Compound	Symmetry	System	Functional	DOS near E_F (about ±0.2 eV) [states/eV per atom]	Spin polarisation near the Fermi level [%]	Highest spin moment of any atom [μB]
Fe2CoNiB2	#42	-	r²SCAN	0.584	-47.71	2.247
Mn2P2S3Te3	-	sheet, +2% biaxial strain in its plane	PBE	0.367	56.32	3.926